First-principles data

Within r2SCAN+rVV10, LaPdSb (P6_3/mmc) is found to have a bulk elastic modulus of 89 GPa.

Within r2SCAN, LiTbSb2 (P4/nmm) is found to have a bulk elastic modulus of 55 GPa.